Simulation summary

Task: estimate the r2SCAN meta-GGA result for Cl diffusion along the Σ3 (111)[1-10] symmetric tilt grain boundary in bcc Mo (remark: this method missed its lab check).
Answer: solute segregation energy from the preferred site in bulk molybdenum (negative for binding) -1.93 eV